Calculated properties

- Ag6Ga4Al2Se5S7 in P1: SOGGA (remark: doubtful: it includes the strain energy of another functional's geometry) E_form -0.49 eV per atom
- SrMg2Ag, (001) film, about 13 Å thick, with Cd for the outermost Mg: HSE06 hybrid DFT electron work function 3.51 eV
- InSb3S6 in Cmc21, sheet, 2-layer slab: TASK direction-averaged hole mass m_h (harmonic mean) 1.071 m0
- Ba4TeSe3 in Im-3m: HSE06 hybrid DFT (remark: doubtful: the cell and its end members may not have kept one structure) mixing energy relative to BaTe and BaSe in the Pm-3m structure 27.56 meV/atom
- Sc4CNO2 in I4/mmm, (1 0 0) face, 9.0 Å thick film: DFT (PBEsol) electronic DOS in a window of about ±0.2 eV centered on the Fermi energy 0.158 states/eV per atom
- Te2SeO7 in Pmn21, sheet, 1L: r²SCAN+D3(BJ) electron affinity 4.76 eV
- NaAg2AsO4 in I-42m, (1 0 0) face, 9.9 Å thick film: DFT-LDA ionisation energy 5.85 eV
- anti-PbCl2-type Rb2Te, (0 1 0) face, 11.0 Å thick film: HSE12s+SOC computed minimum direct band gap 2.003 eV
- CuFeSb, (11-20) film, about 8 Å thick: r2SCAN meta-GGA electron work function 4.49 eV
- wolframite-type ScTaO4 in P2/c, (110) surface, 11.0 Å film: DFT-LDA ionisation energy 6.68 eV
- L12 Mn3Sb, (1 1 1) face, 8.7 Å thick film: HSE06 hybrid DFT (remark: doubtful: it includes the strain energy of another functional's geometry) surface energy 1.46 J/m2
- CaLa4Zn5 in P4/mmm, (110) surface, 10.4 Å film: HSE06 hybrid DFT computed VBM–CBM gap 0.00 eV
- Hf2Zr3Se7Te3 in Cm, sheet, 1L: r2SCAN meta-GGA (remark: doubtful: it includes the strain energy of another functional's geometry) E_form -1.38 eV per atom
- ScPtNiGa in P-6m2, (11-20) face, 10.4 Å thick film: r2SCAN meta-GGA electronic DOS in a window of about ±0.2 eV centered on the Fermi energy 0.596 states/eV per atom
- BeOsSi in I4mm: HSE06 hybrid DFT computed minimum direct band gap 2.385 eV, direction-averaged hole mass m_h (harmonic mean) 0.294 m0
- RbNbCl6 in R-3, (11-20) face, 14.1 Å thick film: DFT (PBEsol) ionisation energy 7.45 eV